DFT results

Formula	Symmetry	Functional	Calculated band gap [eV]	expt.
CaTa2O6	Pmmn	hybrid DFT (HSE06)	4.76	CaTa2O6 (phase not stated): band gap 4.0 eV
Pb$_3$Zn$_6$Li$_7$	P$\bar{4}$3m, #215	DFT (r2SCAN)	0.00	-
RbPaS3	Pm-3m	hybrid DFT (HSE06)	2.10	-
AlLuCl$_6$	Pnn2, #34	hybrid DFT (HSE06)	5.63	-
Cs5Pb3F15	P63mc	hybrid DFT (HSE06)	3.12	-
NiMnSrAs$_2$	P4/nmm, #129	DFT (r2SCAN)	0.00	-
MnSr$_2$SF$_4$	P6$_3$/mmc, #194	r2SCAN+U	3.53	-
MnCdOF$_2$	I2$_1$2$_1$2$_1$, #24	r2SCAN+U	1.34	-
TlCuBF$_6$	P2$_1$/m, #11	DFT (r2SCAN)	1.93	-
Tl3InCl6	P-3	HSEsol	4.46	-
AgLuOTe	P4bm, #100	hybrid DFT (HSE06)	1.69	-
Si$_2$P$_2$S	Cc, #9	HSEsol	1.96	-
LuTlS$_2$	R$\bar{3}$m, #166	hybrid DFT (HSE06)	1.75	-
Cu$_3$TlS$_2$	P6$_3$/mmc, #194	hybrid DFT (HSE06)	1.69	-
AlZnNi$_4$Mn$_2$	P4/mmm, #123	DFT (r2SCAN)	0.00	-
Na$_4$LiS$_2$O$_8$F	I$\bar{4}$, #82	hybrid DFT (HSE06)	7.22	-
HfMoO$_7$Te	P2$_1$/m, #11	hybrid DFT (HSE06)	4.99	-
NbFeNa$_2$O$_6$	P2$_1$/c, #14	DFT (PBE)	0.00	-
CsTeClF$_6$	R3m, #160	hybrid DFT (HSE06)	1.61	-
Pt3Ga5Sn	P3m1	DFT (r2SCAN)	0.00	-
double perovskite NbLuBa$_2$O$_6$	-	DFT (PBE)	3.05	-
KMnO4	R-3m	hybrid DFT (HSE06)	3.38	-
LiHSO$_4$	P1, #1	DD-RSH-CAM	11.56	-
Al$_4$W	Cm, #8	DFT (r2SCAN)	0.00	-